First-principles data

Compound  Symmetry  System  expt.  Functional  Remark  Result
LaHfBiO6  P312  -  -  DFT-PBEsol  -  elastic stiffness constant C13 89.35 GPa; elastic stiffness constant C33 131.2 GPa; elastic stiffness constant C44 54.56 GPa; Poisson's ratio νH in the Hill approximation 0.328; aggregate compressional wave velocity VP 4.950 km/s; aggregate shear-wave velocity VS 2.505 km/s
ZnLu2C  P6_3/mmc  keeping the Sc2ZnC lattice  -  DFT-PBEsol  -  mean density of states in a window of roughly ±0.2 eV centred on EF 0.805 states/eV per atom
Cs2TeCl4I2  I4/mmm  at 3 GPa  -  DFT (r2SCAN)  -  volume per atom 32.4 Å³/atom
Al2IrRu2Mo  I4mm  -  -  DFT (LDA)  doubtful: it includes the strain energy of another functional's geometry  energy relative to the composition-weighted average of MoIr3Al2 and MoRu3Al2 in their P4/mmm forms -22.75 meV/atom
AgSrO2  C2/m  +1.2% uniaxial strain parallel to [001]  -  r2SCAN+D3(BJ)  doubtful  ε(0) 17.6
Cd3SSe2  I-4m2  -  -  LAK  doubtful: it includes the strain energy of another functional's geometry  enthalpy of formation -0.85 eV/atom
HgRb4P2  R-3m  -  -  DFT-PBEsol  -  elastic stiffness constant C13 7.70 GPa; elastic stiffness constant C33 38.33 GPa; elastic stiffness constant C44 5.27 GPa; Poisson's ratio νH in the Hill approximation 0.294; aggregate compressional wave velocity VP 2.663 km/s; aggregate shear-wave velocity VS 1.439 km/s
LiO2Cl  Cmcm  at 1 GPa  -  GW (G₀W₀@HSE06)  -  calculated minimum direct band gap 7.730 eV
PbGe3Si  Imm2  -  -  mBEEF  -  mean density of states in a window of roughly ±0.2 eV centred on EF 0.059 states/eV per atom
VNbCuO6  P1  -  -  MACE-MPA-0 (machine-learned potential)  -  K0 27 GPa
NbTa2V3C6  P4mm  -  -  DFT-PBEsol  -  volume per atom 10.0 Å³/atom
IrMn3  Pm-3m  -  ordered moment 2.6 μB (L12 (AuCu3 type), for Mn)  DFT (LDA)  -  mean density of states in a window of roughly ±0.2 eV centred on EF 1.403 states/eV per atom; mean Fermi speed 3.336 10⁵ m/s; maximum atom-resolved spin moment 0.000 μ_B; spin polarization near the Fermi level -1.70 %